HSE12 gives A15 Cr3Ir a density of states within about 0.4 eV of the Fermi energy of 0.663 states/eV per atom.
OFR2 predicts that Ta7VCr2Rh2 (Cm, #8) has a density of states within about 0.4 eV of the Fermi energy of 0.698 states/eV per atom.
HSE06 predicts that Ni2SnAs (Pmmn, #59) has a density of states within about 0.4 eV of the Fermi energy of 0.332 states/eV per atom.
LDA predicts that a neutral Ir-on-Co antisite defect in ScIrCoB2 (I-4m2, #119) (supercell of 25 atoms) has a density of states within about 0.4 eV of the Fermi energy of 0.477 states/eV per atom.
HSE06 gives La2Au4Al3Si (P-4m2, #115) a density of states within about 0.4 eV of the Fermi energy of 0.401 states/eV per atom.
HSE06 gives Fe substituting for Al in Y3RhIn2Al3 (P31m) (1 in 9) a density of states within about 0.4 eV of the Fermi energy of 0.336 states/eV per atom, a spin polarization near the Fermi level of 1.65 %, a total magnetization of the cell of 3.598 Bohr magnetons and a largest local spin magnetic moment μ_spin of 3.537 Bohr magnetons.
HISS predicts that Zr replacing Hf in Y2HfN3 (P-3m1, #164) (1 of 4 replaced) has a density of states within about 0.4 eV of the Fermi energy of 0.152 states/eV per atom.
SG4 gives Mo replacing Nb in NbNi5 (F-43m, #216) (1 of 4 replaced) a density of states within about 0.4 eV of the Fermi energy of 0.928 states/eV per atom.